DFT results

At the HSE06-D3(BJ)//r2SCAN+rVV10 level, tricarbonyl(trimethylenemethane)ruthenium adsorbed on (-111) facet of monoclinic HfO2 bearing 2.3 terminal and 2.3 bridging hydroxyl (OH) groups per square nanometer (cell footprint 1.31 nm²) (remark: not checked against measurements) shows an E_ads of the molecule (negative = bound) of -0.93 eV.